substitutional As on Si site 13 (6 Ti and 2 Si neighbors) in the film of the amorphous Ti0.50Si0.50/Si contact (sample 6) was studied in a tunnelling model on HSE06 with spin–orbit coupling, where its log10 of the specific contact resistance in Ω cm² equals -9.19.
Sb for Ge in plane 4 (site 3, with 2 Ge and 2 Si as neighbours) at a contact of amorphous Ti0.50(Si,Ge)0.50 on Si0.5Ge0.5, sample 10 was studied in a tunnelling model on r²SCAN (VASP, relaxed, spin orbit: False), where its log10 of the specific contact resistance in Ω cm² equals -9.49.
Within a tunnelling model on HSE06 with spin–orbit coupling, silicon contacted by amorphous Ti0.50Si0.50 (sample 6) with B in place of Si at site 3 of plane 4 (4 neighboring Si atoms) is found to have a log10 of the specific contact resistance in Ω cm² of -9.21.
silicon contacted by amorphous Ti0.50Si0.50 (sample 11) with Ga in place of Si at site 1 of plane 3 (4 neighboring Si atoms) was studied in a tunnelling model on HSE06 with spin–orbit coupling, where its log10 of the specific contact resistance in Ω cm² equals -8.85.